Simulation summary

At the r2SCAN level, LaPd2As2 in I4/mmm shows an atomization energy per atom of 4.56 eV/atom.

According to RPA, rhodochrosite (manganese carbonate) in R-3c (at the r2SCAN+U geometry) has an atomization energy per atom of 5.17 eV/atom.

At the r2SCAN level, Pb2NbO2(SeO3)2Cl in P21 shows an atomization energy per atom of 4.49 eV/atom.

At the r2SCAN level, EuCdGeS4 in Ama2 shows an atomization energy per atom of 3.84 eV/atom.